Calculated properties

rock-salt calcium telluride (Fm3̄m, no. 225) by hybrid DFT (HSE06) => formation energy -1.85 eV/atom [expt.: formation enthalpy = -263.6 kJ/mol (B1, 298.15 K)]
Cs3CdIn8 (I-4m2) by r2SCAN+rVV10 => formation energy -0.26 eV/atom
Ba₅Na₄O₂₈W₇ (P4̄, no. 81) by DFT (r2SCAN) => formation energy -2.68 eV/atom
O₆Rb₂SrTe₂ (R3̄m, no. 166) by DFT (r2SCAN) => formation energy -1.81 eV/atom
LiMnSe₂ (P4/mmm, no. 123) by DFT (r2SCAN) => formation energy -0.93 eV/atom
barium chloroiodide (Pnma, no. 62) by r2SCAN+rVV10 => formation energy -2.62 eV/atom
BaLi₇Zn₄ (P3̄m1, no. 164) by DFT (r2SCAN) => formation energy -0.09 eV/atom
O₄TiW (C2/m, no. 12) by DFT (PBEsol) => formation energy -2.55 eV/atom
CuPbY (P6₃mc, no. 186) by DFT (PBEsol) => formation energy -0.45 eV/atom
Sr5HgGe2 (I4/mcm) by DFT (PBE) => formation energy -0.51 eV/atom
ThOs2P2 (I4/mmm) by DFT (r2SCAN) => formation energy -0.81 eV/atom
Gd₂NpO₆ (Immm, no. 71) by DFT (r2SCAN) => formation energy -3.48 eV/atom